{"compound": "CaKCO₃F", "space_group": "P6̄m2", "method": "GLLB-SC", "remark": "doubtful", "hole effective mass (harmonic mean over directions) [m0]": 2.167}
{"compound": "HgCd₂S₂Se", "space_group": "Imm2", "method": "PBEsol", "remark": "doubtful: the gap is so narrow that the bands may be inverted", "hole effective mass (harmonic mean over directions) [m0]": 0.082}
{"compound": "Al₂InN₃", "space_group": "Cc", "system": "+1.5% biaxial strain in the (010) plane, other dimensions held", "method": "PBEsol", "hole effective mass (harmonic mean over directions) [m0]": 0.646, "E_strain [meV/atom]": 6.428, "⟨σ∥⟩ (tension positive) [GPa]": 5.794}
{"compound": "ZnCdTe₂", "space_group": "P3m1", "method": "PBE", "hole effective mass (harmonic mean over directions) [m0]": 0.174}
{"compound": "Si₅Ge₃", "space_group": "P4̄3m", "system": "+2.4% biaxial strain in the (111) plane, other dimensions held", "method": "revPBE", "hole effective mass (harmonic mean over directions) [m0]": 0.149}
{"compound": "GaAlAsSb", "space_group": "P3m1", "method": "LDA", "hole effective mass (harmonic mean over directions) [m0]": 0.138, "isotropic shear modulus μ (Hill approximation) [GPa]": 37.31, "E_VRH [GPa]": 93.71, "elastic constant C11 [GPa]": 120.2, "elastic constant C12 [GPa]": 42.07}
{"compound": "fluorite TiO₂", "method": "PBE", "hole effective mass (harmonic mean over directions) [m0]": 0.575, "observed": "TiO2 (anatase, I41/amd): hole mass 0.8 m_e"}
{"compound": "InScGaAlO6", "space_group": "R3", "method": "SCAN", "remark": "doubtful", "hole effective mass (harmonic mean over directions) [m0]": 2.140}
{"compound": "Be2YN2Cl", "space_group": "P-6m2", "system": "-1.6% biaxial strain in the (0001) plane", "method": "PBE", "remark": "doubtful", "hole effective mass (harmonic mean over directions) [m0]": 1.071}
{"compound": "WMoS4", "space_group": "P-6m2", "system": "+3% biaxial strain in the (0001) plane", "method": "PBE+D3(BJ)", "hole effective mass (harmonic mean over directions) [m0]": 0.580, "E_strain [meV/atom]": 26.37, "⟨σ∥⟩ (tension positive) [GPa]": 7.904}
{"compound": "Cs2LiInCl6", "space_group": "R-3m", "method": "mBJ", "hole effective mass (harmonic mean over directions) [m0]": 2.215}
{"compound": "LaK₃Cl₆", "space_group": "Fm3̄m", "method": "r2SCAN", "remark": "doubtful", "hole effective mass (harmonic mean over directions) [m0]": 2.696}
{"compound": "Al₂LuLaO₆", "space_group": "Imm2", "system": "-1.5% biaxial strain in the (100) plane, other dimensions held", "method": "PBE", "remark": "doubtful", "hole effective mass (harmonic mean over directions) [m0]": 1.071}
{"compound": "CaBrCl", "space_group": "P2/m", "system": "-1.2% biaxial strain in the (001) plane", "method": "PBEsol", "remark": "doubtful", "hole effective mass (harmonic mean over directions) [m0]": 1.527}
{"compound": "Al₂Ga₂P₃As", "space_group": "Pm", "system": "+2.4% uniaxial strain along [100]", "method": "PBEsol", "hole effective mass (harmonic mean over directions) [m0]": 0.218, "E_strain [meV/atom]": 4.518, "stress along the uniaxial loading direction (positive for tension) [GPa]": 2.960}
{"compound": "monoclinic HfO₂", "space_group": "P2₁/c", "system": "-3% biaxial strain in the (010) plane", "method": "PBE", "hole effective mass (harmonic mean over directions) [m0]": 1.097, "⟨σ∥⟩ (tension positive) [GPa]": -8.175}